First-principles data

| Formula | Space group | Case | Theory | Remark | Result |
|---|---|---|---|---|---|
| Si4C | Imm2 | Ga substituting for Si (site 2 of 5), 1 in 40 | r²SCAN | - | density of states within about 0.4 eV of the Fermi level 0.080 states/eV per atom |
| RuRh$_2$Ga$_3$ | #123 | - | r2SCAN+rVV10 | - | density of states within about 0.4 eV of the Fermi level 0.297 states/eV per atom |
| Sr$_2$MgAu$_3$Ga$_4$ | #115 | neutral native Mg interstitial (Mg$_{i}$), 30-atom supercell | PBEsol | - | density of states within about 0.4 eV of the Fermi level 0.460 states/eV per atom |
| Ru$_2$CoAl$_3$ | #164 | Ag atom occupying a Ru lattice site (Ag$_{Ru}$), site fraction 1/12 | r2SCAN+rVV10 | - | density of states within about 0.4 eV of the Fermi level 0.524 states/eV per atom |
| Ta$_3$Ru | #225 | - | r2SCAN+rVV10 | - | density of states within about 0.4 eV of the Fermi level 0.615 states/eV per atom |
| Sr3Ag11 | C2/m | K substituting for Sr (16-fold site), 1 in 6 | HSE12s | - | density of states within about 0.4 eV of the Fermi level 0.300 states/eV per atom |
| Al$_3$NAsSb | #8 | - | HSE06 | - | density of states within about 0.4 eV of the Fermi level 0.138 states/eV per atom |
| Ag2AuSn | P4/mmm | - | r²SCAN | - | density of states within about 0.4 eV of the Fermi level 0.295 states/eV per atom |
| Sr3Zn2Al7 | C2/m | neutral Sr vacancy (16-fold site), 36-atom cell | r2SCAN+rVV10 | - | density of states within about 0.4 eV of the Fermi level 0.353 states/eV per atom |
| Co$_3$Cu$_3$S$_8$ | #166 | neutral S monovacancy (V$_{S}$) (next to 2 Co and 2 Cu), 28-atom supercell | HSE06 | - | density of states within about 0.4 eV of the Fermi level 0.235 states/eV per atom |
| Ta$_6$SnAu | #200 | - | r2SCAN+SOC | - | density of states within about 0.4 eV of the Fermi level 1.100 states/eV per atom |
| NbW$_3$S$_5$Se$_3$ | #156 | neutral W monovacancy (V$_{W}$) (site 3 of 3), 36-atom supercell | rev-vdW-DF2 | - | density of states within about 0.4 eV of the Fermi level 0.394 states/eV per atom |
| PtAg$_2$Cu$_3$ | #8 | Au atom occupying a Pt lattice site (Au$_{Pt}$), site fraction 1/9 | BEEF-vdW | - | density of states within about 0.4 eV of the Fermi level 0.322 states/eV per atom |
| YSc2Pd4Zn | R-3m | - | HSE06 | - | density of states within about 0.4 eV of the Fermi level 0.507 states/eV per atom |
| Ca$_5$ZnPb$_3$ | #193 | - | PBEsol | - | density of states within about 0.4 eV of the Fermi level 0.597 states/eV per atom |
| Zn3Ga5 | R-3m | Ag substituting for Zn, 1 in 12 | PBEsol | doubtful | density of states within about 0.4 eV of the Fermi level 0.361 states/eV per atom |
| TaNb$_5$Ir$_2$ | #115 | Hf atom occupying a Nb lattice site (Hf$_{Nb}$) (site 2 of 2), site fraction 1/20 | BEEF-vdW | - | density of states within about 0.4 eV of the Fermi level 0.732 states/eV per atom |
| Nb$_2$MoSiGe | #26 | - | SCAN | - | density of states within about 0.4 eV of the Fermi level 0.582 states/eV per atom |
| LaY$_4$Se$_5$ | #166 | neutral H interstitial defect (H$_{i}$), 30-atom supercell | BLYP | - | density of states within about 0.4 eV of the Fermi level 0.508 states/eV per atom |
| AlB2-type TiB$_2$ | #191 | Zn atom occupying a Ti lattice site (Zn$_{Ti}$), site fraction 1/8 | r²SCAN | - | density of states within about 0.4 eV of the Fermi level 0.162 states/eV per atom |
| ThAsS | #129 | neutral S monovacancy (V$_{S}$), 24-atom supercell | SG4 | - | density of states within about 0.4 eV of the Fermi level 0.462 states/eV per atom |
| HfPt$_3$Se$_6$Te$_2$ | #156 | P atom occupying a Se lattice site (P$_{Se}$) (site 2 of 6), site fraction 1/18 | BEEF-vdW | - | density of states within about 0.4 eV of the Fermi level 0.318 states/eV per atom |
| Y$_3$Zn$_2$Ga | #123 | neutral Zn monovacancy (V$_{Zn}$), 24-atom supercell | OFR2 | - | density of states within about 0.4 eV of the Fermi level 0.807 states/eV per atom |
| Au$_5$Ag$_7$ | #25 | neutral native Au interstitial (Au$_{i}$), 36-atom supercell | r²SCAN | doubtful | density of states within about 0.4 eV of the Fermi level 0.244 states/eV per atom |
| Ti$_6$AsPO | #8 | - | mBEEF | - | density of states within about 0.4 eV of the Fermi level 0.650 states/eV per atom |
| Fe$_2$BiSbO$_8$ | #71 | - | r2SCAN+rVV10 | not the ground state | density of states within about 0.4 eV of the Fermi level 0.082 states/eV per atom; spin polarisation near the Fermi level 80.53 %; largest spin moment on one atom 4.088 μB |
| Mg$_2$Zr$_5$ScRu$_4$ | #139 | - | PBEsol | - | density of states within about 0.4 eV of the Fermi level 0.636 states/eV per atom; energy of mixing from MgSc3Ru2 and MgZr3Ru2 in the P4/mmm structure 3.448 meV/atom |
| Ti$_3$InO | #63 | - | mBEEF | - | density of states within about 0.4 eV of the Fermi level 0.617 states/eV per atom |
| La$_5$CoSn | #123 | Ni atom occupying a Co lattice site (Ni$_{Co}$), site fraction 1/4 | vdW-DF-C09 | - | density of states within about 0.4 eV of the Fermi level 1.203 states/eV per atom |
| HfTi$_2$Fe$_3$Rh$_3$Ga$_3$ | #44 | - | r²SCAN | - | density of states within about 0.4 eV of the Fermi level 0.257 states/eV per atom |
| skutterudite RhP$_3$ | - | Ru atom occupying a Rh lattice site (Ru$_{Rh}$), site fraction 1/8 | r²SCAN | - | density of states within about 0.4 eV of the Fermi level 0.114 states/eV per atom |
| famatinite Cu3SbS4 | I-42m | N substituting for S, 12.5% N | PBEsol | - | density of states within about 0.4 eV of the Fermi level 0.408 states/eV per atom |